Li2Pd3P in R-3m by r2SCAN => ε′(633 nm) 3.2, imaginary part of the dielectric function at 633 nm 12
ZrZnGe in Pnma by r2SCAN => ε′(633 nm) 4.0, imaginary part of the dielectric function at 633 nm 24
Ti2PtN in #166 by r2SCAN => ε′(633 nm) -5.3, imaginary part of the dielectric function at 633 nm 15
Mg8InBi6 in #148 by r2SCAN+rVV10 => ε′(633 nm) 20, imaginary part of the dielectric function at 633 nm 13
Ca6Ir5Al7 in #193 by r2SCAN => ε′(633 nm) 0.42, imaginary part of the dielectric function at 633 nm 16
Co4Ni in #87 by r2SCAN => ε′(633 nm) -10, imaginary part of the dielectric function at 633 nm 20
Ti3PtO in #63 by r2SCAN => ε′(633 nm) -2.4, imaginary part of the dielectric function at 633 nm 25
La2Ru2Al3 in #12 by r2SCAN => ε′(633 nm) -1.6, imaginary part of the dielectric function at 633 nm 21
MnVS4 in #10 by r2SCAN+rVV10 => ε′(633 nm) 8.3, imaginary part of the dielectric function at 633 nm 9.9
Sr2Rh5Zn5 in Pmmm by r2SCAN => ε′(633 nm) -9.4, imaginary part of the dielectric function at 633 nm 18
Y3Sb2As in #139 by r2SCAN+rVV10 => ε′(633 nm) 8.4, imaginary part of the dielectric function at 633 nm 11
CaAu8Sn2 in #71 by r2SCAN => ε′(633 nm) -16, imaginary part of the dielectric function at 633 nm 19